Simulation summary

[r2SCAN+rVV10] K6PdTe2 (P-6) (remark: without LO-TO splitting): highest phonon wavenumber at q = 0 (without LO–TO splitting) = 148 cm-1
[r2SCAN+rVV10] rhombohedral ScGeO2N (R3m): net magnetization = 0.00 μB/atom
[r2SCAN] cubic Na3MoO4Cl (P-43m): static relative permittivity = 8.4
[r2SCAN] Li3Cu2In5O10 (R-3m): enthalpy of formation = -1.68 eV per atom
[r2SCAN] trigonal Tc2Al2Ge (P3m1): ρ_calc = 6.63 g cm⁻³, cohesive energy per atom = 4.83 eV per atom, total DOS at the Fermi energy = 0.581 per eV per atom
[r2SCAN+rVV10] Sr5Ag6Te2 (R-3m): enthalpy of formation = -0.77 eV per atom
[AMSET (r2SCAN's bands fitted to HSE06's, with spin-orbit coupling)] trigonal BaCdAsI (P-3m1), temperature: 300, bands: hse06, carriers: electrons, doping: 19: AMSET-predicted Seebeck coefficient α at 300 K for 10¹⁹ cm⁻³ electron doping = -173 μV K⁻¹
[r2SCAN] orthorhombic stannous tungstate (Pmmn): r2SCAN electronic dielectric constant = 3.65
[r2SCAN] tetragonal ZnGa2TiN4 (I-42m): calculated E_gap = 3.00 eV
[r2SCAN+rVV10] rhombohedral Al2WO6 (R3): net magnetization = 0.00 μB/atom
[HSE06] Na3ScF6 (Fm-3m): calculated minimum direct band gap = 7.88 eV
[r2SCAN+rVV10 with independent particles and HSE06's gap, at 589 nm] cubic CaGe2S5 (Fd-3m): double refraction at 589 nm (if that is longer than the direct-gap wavelength) = 0.000
[r2SCAN] SrTa2O6 (P-31m): enthalpy of formation = -3.26 eV per atom
[r2SCAN+rVV10] monoclinic CsHgScSe3 (P2_1/m): ρ_calc = 5.72 g cm⁻³, E_hull (compound itself excluded from the hull) = 45 meV atom⁻¹, cohesive energy per atom = 3.62 eV per atom
[r2SCAN] hexagonal YBeB (P6_3/mmc): ρ_calc = 4.22 g cm⁻³, E_hull (compound itself excluded from the hull) = 135 meV atom⁻¹, cohesive energy per atom = 4.95 eV per atom, total DOS at the Fermi energy = 0.42 per eV per atom
[r2SCAN] cubic MgRh2P (Fm-3m): maximum magnetic moment on an individual atom = 0.48 Bohr magnetons, magnetization = 0.22 T, modulus of the electron spin polarization P(E_F) = 71 %, energy by which FM order is favored over the best competing order = 29.9 meV per magnetic atom
[r2SCAN] ilmenite-type LiAsO3 (R-3): bulk modulus B_0 = 105 GPa
[HSE06] orthorhombic LiSrSb (Pnma): enthalpy of formation = -1.09 eV per atom
[r2SCAN] hexagonal NaSnP (P6_3mc): static relative permittivity = 14.2
[anisotropic Eliashberg theory in PBEsol] Na7Cd (Fm-3m): anisotropic Eliashberg T_c = 0.3 K
[PBEsol] cubic TaTc3C (Pm-3m): logarithmic average phonon frequency ω_log = 17.0 meV, London penetration depth λ_L in the clean limit = 47 nm, ξ_clean = 189 nm, spread of SC gap Δ(k) over the FS = 93 %, λ × mean-squared phonon energy = 250 meV²
[r2SCAN+rVV10] hexagonal BaCdGa (P-6m2): mean atomic volume = 30.1 Å³/atom
[r2SCAN] orthorhombic ScNiAl2 (Cmcm): enthalpy of formation = -0.69 eV per atom
[r2SCAN] monoclinic BiBO (C2/c), no spin: calculated minimum direct band gap = 4.66 eV